Simulation summary

[r2SCAN] intermetallic Pt2RhCo4Ni (P4/mmm): volume = 12.6 Å³/atom
[rev-vdW-DF2] MoSn2S5Se (Cm): volume = 22.3 Å³/atom
[r2SCAN] calcium tin telluride CaSn2Te3 (P-3m1), biaxially strained by -1% in the (0001) plane: volume = 32.5 Å³/atom
[optPBE-vdW] intermetallic Ir8Ag (I4/mmm): volume = 15.5 Å³/atom